According to DFT (r2SCAN), ordered FeGe₀.₅Si₀.₅ [P4/mmm] has a root-mean-square Fermi velocity of 7.48 10⁵ m/s, a plasma frequency along a of 3.79 eV, a plasma frequency along b of 3.79 eV and a plasma frequency along c of 3.68 eV.
According to DFT (r2SCAN), ScVB₄ [P6/mmm] has a root-mean-square Fermi velocity of 4.83 10⁵ m/s, a plasma frequency along a of 4.27 eV, a plasma frequency along b of 4.27 eV and a plasma frequency along c of 2.87 eV.
At the DFT (r2SCAN) level, NbV₂C [Cmcm] shows a root-mean-square Fermi velocity of 4.20 10⁵ m/s.
At the DFT (r2SCAN) level, Ba₃PbBi₂O₉ [C2/m] shows a root-mean-square Fermi velocity of 6.26 10⁵ m/s.
At the DFT (r2SCAN) level, Zr4TcZn3 [Im-3m] shows a root-mean-square Fermi velocity of 3.49 10⁵ m/s, a plasma frequency along a of 3.27 eV, a plasma frequency along b of 3.27 eV and a plasma frequency along c of 3.27 eV.
According to DFT (r2SCAN), Ru₂Ge [Pnma] has a root-mean-square Fermi velocity of 2.79 10⁵ m/s.
At the DFT (r2SCAN) level, Rh2In3 [P-3m1] shows a root-mean-square Fermi velocity of 5.97 10⁵ m/s, a plasma frequency along a of 5.82 eV, a plasma frequency along b of 5.82 eV and a plasma frequency along c of 5.12 eV.
At the DFT (r2SCAN) level, Ti2ZnIn [P4/mmm] shows a root-mean-square Fermi velocity of 5.52 10⁵ m/s, a plasma frequency along a of 4.00 eV, a plasma frequency along b of 4.00 eV and a plasma frequency along c of 2.01 eV.